Simulation summary

formula & space group & system & expt. & method & remark & result \\
\hline
cubic ThNiPb (110) & F-43m & thickness t = 9.3 Å & - & DFT (r2SCAN) & - & electron affinity 3.33 eV \\
cubic NpAl3 & Pm-3m & V_Al^0 center, 32-site supercell & - & rVV10 & doubtful & M_tot per cell 0.000 μ_B; highest spin moment of any atom 3.552 μ_B \\
ZrNiCuAl & P-3m1 & neutral Zr-on-Cu antisite, 32-atom cell, from the pure elements & - & PET-OMat-S (machine-learned potential) & - & E_f 2.46 eV \\
tetragonal ordered Sr0.5Ca1.5Zn & P4mm & Au_Zn center (next to 4 Ca and 4 Sr), on 1 of 8 sublattice sites & - & rev-vdW-DF2 & doubtful: it includes the strain energy of another functional's geometry & substitution energy E_sub -1.10 eV \\
tetragonal Ir5Pt (110) & P4/mmm & thickness t = 3.8 Å & - & hybrid DFT (HSE06) & doubtful: it includes the strain energy of another functional's geometry & surface energy 3.07 J m⁻² \\
rhombohedral TiNb3C2N2 & R3m & H_i^0 center, 32-site supercell & - & DFT (r2SCAN) & - & average DOS within approximately ±0.4 eV of the Fermi level 0.297 states/eV per atom \\
fluorite-type PtSn2 & Fm-3m & (311) surface, 9.7 Å film & - & DFT (r2SCAN) & - & work function φ 4.58 eV \\
Cs2TiClBr5 & I4mm & (100) surface, 11.2 Å film & - & DFT-LDA & - & ionization energy 6.53 eV \\
Sc2BiO2 & I4/mmm & - & - & WC & - & average DOS within approximately ±0.2 eV of the Fermi level 0.113 states/eV per atom \\
monoclinic Si (010) & P21/m & hydrogen-terminated film, 9.6 Å thick & - & hybrid DFT (HSE06) & - & electron affinity 3.01 eV \\
TaCuAl2 & P4/mmm & neutral Al-on-Cu antisite, 32-atom cell, from the pure elements & - & DFT-LDA & doubtful: it includes the strain energy of another functional's geometry & E_f 0.05 eV \\
monoclinic Mn2Fe3Co2Ni3 & Pm & V_Co^0 center (next to 2 Co, 4 Fe, 4 Mn and 2 Ni), 30-site supercell & - & DFT (r2SCAN) & - & average DOS within approximately ±0.4 eV of the Fermi level 0.784 states/eV per atom; spin polarization near the Fermi level -43.86 %; M_tot per cell 59.2 μ_B; highest spin moment of any atom 3.459 μ_B \\
monoclinic BaCoTe2O8 (100) & C2/m & thickness t = 8.4 Å & - & HISS & - & magnetic moment per atom 0.25 μB/atom \\
tetragonal Ta4CuTe4Se4 & I-4m2 & Nb_Ta center, on 1 of 8 sublattice sites & - & DFT (r2SCAN) & - & substitution energy E_sub -0.29 eV \\
Ga4AlAsSb4 & Cm & (010) surface, 4.3 Å film & - & DFT-LDA & doubtful: it includes the strain energy of another functional's geometry & surface energy 0.59 J m⁻² \\
monoclinic MoVTe4 & Cm & - & - & mBEEF & - & average DOS within approximately ±0.2 eV of the Fermi level 0.422 states/eV per atom \\
cubic PdBiS & P213 & Cl_S center, on 1 of 8 sublattice sites & - & DFT (PBEsol) & - & average DOS within approximately ±0.4 eV of the Fermi level 0.355 states/eV per atom \\
monoclinic Y4GeBi2Te & P2/m & - & - & r2SCAN+D3(BJ)-ATM+SOC & - & average DOS within approximately ±0.4 eV of the Fermi level 0.195 states/eV per atom \\
Mo4Co3 & Cmmm & neutral C interstitial, 28-atom cell & - & DFT (r2SCAN) & - & average DOS within approximately ±0.4 eV of the Fermi level 0.901 states/eV per atom \\
6H-ZnS & P63mc & Hg_Zn center (site 1 of 3), Hg doping level: 16.7% & undoped ZnS (6H, P63mc): band gap = 3.84 eV & DFT (r2SCAN) & - & calculated maximum bandgap in the neighbourhood of the Fermi energy 1.387 eV; calculated E_LUMO − E_HOMO 1.387 eV \\
trigonal Ta4WC2N3 & P3m1 & V_W^0 center, 40-site supercell & - & DFT (r2SCAN) & - & mean outward relaxation of the nearest neighbours around the defect 0.116 angstrom; maximum atomic displacement in the host lattice 0.169 angstrom \\
chalcopyrite MgSiP2 & - & In_Mg center, on 1 of 10 sublattice sites & - & hybrid DFT (HSE06) & doubtful: it includes the strain energy of another functional's geometry & substitution energy E_sub 2.00 eV \\
tetragonal Ba3Mg2Zn (101) & P4/mmm & thickness t = 11.7 Å & - & hybrid DFT (HSE06) & - & calculated energy gap 0.00 eV \\
rhombohedral BiSb2Te4 & R-3m & sheet, 1L & - & BEEF-vdW & - & work function φ 4.51 eV \\